Within HSE06, monoclinic TaNb₅ (C2/m) is found to have a lowest optical phonon at the zone centre (negative if imaginary) of 100.3 cm⁻¹. hexagonal Al₂In₃Ti₃ (P6̄2m) was studied in HSE06, where its energy of formation equals -0.24 eV/atom. Within PBEsol, monoclinic CdZnCa₂Si₂ (C2/m) is found to have an energy of formation of -0.42 eV/atom. Cs3RbAu2P2 (Pm) was studied in HSE06, where its calculated smallest direct gap equals 1.391 eV, its hole mass (harmonic mean over directions) equals 0.988 m_e, its shear modulus (Hill average) equals 5.29 GPa, its Young's modulus (Hill average) equals 14.43 GPa, its Poisson's ratio (Hill average) equals 0.364 and its longitudinal speed of sound in a polycrystal equals 2.104 km/s. tetragonal ordered AuMg₀.₅Zn₀.₅ (P4/mmm) was studied in MACE-MPA-0 (machine-learned potential), where its elastic constant C44 equals 41.75 GPa and its Poisson's ratio (Hill average) equals 0.391. Within HSE06, tetragonal AlGaSrS₄ (P4/nbm) (on the lattice of SrGaAlSe4) is found to have a calculated band gap of 3.54 eV. Within SevenNet-l3i5 (machine-learned potential), monoclinic Al₂SeSTe (Cc) is found to have an energy of formation of -0.81 eV/atom. Cs2PbClI5 (I4mm) was studied in PET-OMat-S (machine-learned potential), where its energy of formation equals -1.06 eV/atom. rhombohedral NbLaSr₂O₆ (R3̄) was studied in HSE06, where its calculated smallest direct gap equals 5.047 eV. monoclinic Ta₂SrS₅O (Cm) was studied in r2SCAN (remark: without LO-TO splitting), where its top optical phonon equals 554 cm-1. Within PBEsol, Hg6S5Se (P31m) (remark: without LO-TO splitting) is found to have a top optical phonon of 280 cm-1. MgZn4Se3Te2 (Cm) (+2% biaxial strain in the (001) plane) was studied in PBEsol (remark: doubtful), where its static permittivity equals 10.6. Within PET-MAD-S 1.6 (machine-learned potential), orthorhombic Mg₂Cd₂SSe₃ (Amm2) (remark: without LO-TO splitting) is found to have a top optical phonon of 316 cm-1. rock-salt-derived NbMg₂N₃ (C2/m) was studied in PBEsol (remark: doubtful), where its static permittivity equals 97.2. monoclinic ordered MgS₀.₂₅Te₀.₇₅ (Cm) (-1% biaxial strain in the (001) plane) was studied in PBEsol, where its lowest optical phonon at the zone centre (negative if imaginary) equals 37.32 cm⁻¹, its mean electronic relative permittivity equals 5.404 and its long-wavelength refractive index (mean over directions) equals 2.325. Cs3KRb2Au3Cl3 (Cm) was studied in PBEsol (remark: doubtful), where its hole mass (harmonic mean over directions) equals 3.529 m_e. triclinic ZnCdMgSe₃ (P1) was studied in PBEsol, where its bulk modulus equals 54 GPa. CsCl-type AlRu (-1.5% biaxial strain in the (110) plane) was studied in r2SCAN+SOC, where its density of states within about 0.2 eV of the Fermi level equals 0.724 states/eV per atom and its mean Fermi velocity equals 5.884 10⁵ m/s. orthorhombic TlLi₃I₄ (Cmmm) was studied in PET-MAD-S 1.6+D3(BJ) (machine-learned potential), where its highest zone-centre vibration of the computed cell equals 251.1 cm⁻¹. orthorhombic Ir₂Sc₃Hf (Fmm2) was studied in SevenNet-0 (machine-learned potential), where its bulk modulus equals 110 GPa. triclinic TiCu₂BaS₃Se (P1) was studied in PET-MAD-S 1.6 (machine-learned potential), where its bulk modulus equals 46 GPa. Within r2SCAN+D3(BJ)-ATM, monoclinic AuKRbAs (P2₁/m) (remark: doubtful) is found to have a static permittivity of 10.8. RbNaZn2P2 (P4mm) was studied in PBEsol (remark: without LO-TO splitting), where its top optical phonon equals 296 cm-1. Within HSE06, cubic AlIrMnTa (F4̄3m) is found to have an energy of formation of -0.48 eV/atom. Within PBEsol, tetragonal SnCaTe₂ (P4/mmm) (remark: doubtful: the cell and its end members may not have kept one structure) is found to have an energy of mixing from SnTe and CaTe in the Fm-3m structure of 22.73 meV/atom. triclinic ordered BaAs₀.₅P₃.₅ (P1) was studied in PET-OMAD-S (machine-learned potential), where its energy of formation equals -0.42 eV/atom. Within r2SCAN, InGa4P5 (R3m) is found to have a lowest optical phonon at the zone centre (negative if imaginary) of 49.94 cm⁻¹, a mean electronic relative permittivity of 9.511 and a long-wavelength refractive index (mean over directions) of 3.084. rhombohedral PdCoGe₄ (R3̄m) was studied in HSE06, where its calculated band gap equals 0.00 eV. Sc2ZrZnCu2Al3 (Amm2) was studied in PBEsol, where its shear modulus (Hill average) equals 55.83 GPa, its Young's modulus (Hill average) equals 142.8 GPa, its Poisson's ratio (Hill average) equals 0.279, its longitudinal speed of sound in a polycrystal equals 6.003 km/s, its transverse speed of sound in a polycrystal equals 3.325 km/s and its elastic Debye temperature equals 432.2 K. Within SevenNet-l3i5 (machine-learned potential), ScPd5P (P4/mmm) is found to have a bulk modulus of 147 GPa. tetragonal AuCa₂Sb (P4/mmm) was studied in PBEsol, where its volume equals 25.1 Å³/atom. Pb2TiNbO6 (P4/mmm) (+2% biaxial strain in the (001) plane, other dimensions held) was studied in HSE06 (remark: without LO-TO splitting), where its top optical phonon equals 592 cm-1.